gaseous TiCl(NH2)3, name: triamidochlorotitanium by ωB97M-V//ωB97X-D3(BJ) => E(cation//cation) − E(cation//neutral) -1.00 eV, change in anion energy upon geometry optimization from the neutral structure -0.85 eV
β-Si₃N₄(0001) (6.0 NH₂/nm², 6.0 NH/nm²), F atom (bonded to Ta; accepting an H bond from N; one of 5 alike) of intact adsorbed TaF5, coverage 0.67 per nm² by PBEsol ΔSCF on r2SCAN+rVV10 geometries (remark: its lab check passed, but had no case like this) => fluorine 1s ionisation energy referred to the adsorbate-free surface's vacuum level after calibration against a single measured line 689.59 eV
a-In–Ga–Zn–O with cation ratio In:Ga:Zn = 4:2:3, Ga atom (bonded to 5 O; to 4 O without the defect; 2.39 Å from the defect) at an O vacancy (charge +2; the missing O was bonded to 2 In and 1 Ga; nearest metals In at 2.3 Å, In at 2.3 Å, Ga at 2.4 Å, Zn at 2.6 Å and Zn at 3.4 Å) by HSE06 on r2SCAN geometries (remark: such values missed their lab check; a learned potential made the glass) => ⁷¹Ga quadrupolar coupling constant C_Q 31.9 MHz
pristine TiN(100), ordered monolayer of the thiol C10H5F17S (R-SH → RS* + ½ H2, R = 1H,1H,2H,2H-perfluorodecyl), 3.74 molecules per nm², 2 per cell by r2SCAN+rVV10 on rev-vdW-DF2 geometries (remark: this kind of calculation missed its lab check; such changes were mostly too negative) => ΔΦ 2.69 eV
polar orthorhombic Hf₀.₅Zr₀.₅O₂ (space group Pca2_1) with 12.5% of the cations replaced by Y and 6.25% by W, stress-free, one quasi-random Hf13Zr13Y4W2O64 cell, single domain, axis 1 the long one and 3 along the polarization as counted from fluorite by HSE06 (remark: not checked against measurements) => stiffness coefficient C11 282 GPa, stiffness coefficient C22 366 GPa, stiffness coefficient C33 367 GPa, stiffness coefficient C23 119 GPa, stiffness coefficient C13 78 GPa, stiffness coefficient C12 108 GPa
hexagonal Ru (elemental ruthenium) (P6₃/mmc), random distribution of interstitial nitrogen, 12.0 per 100 lattice sites by PBEsol => density ρ 12.1 g/cm^3, relative volume difference from the pristine crystal with the same number of sites (uncertain by 0.5 percentage points or more) 6.8 %
the gas-phase reaction InCl(OH)2 → InCl(OH) + OH by a collision-limit estimate on PBE0-D3(BJ) (remark: not checked against measurements) => common logarithm of an upper bound on the high-pressure-limit rate constant in s⁻¹ at 200 °C -18.0, common logarithm of an upper bound on the high-pressure-limit rate constant in s⁻¹ at 300 °C -11.7, common logarithm of an upper bound on the high-pressure-limit rate constant in s⁻¹ at 400 °C -7.3
the gas-phase dissociative electron attachment e⁻ + HfOF2 → HfF2 + O⁻ by PBE0-D3(BJ)//ωB97X-D3(BJ) (remark: not checked against measurements; the spin-orbit correction may lower a closed shell slightly too much) => thermochemical threshold at 0 K 5.49 eV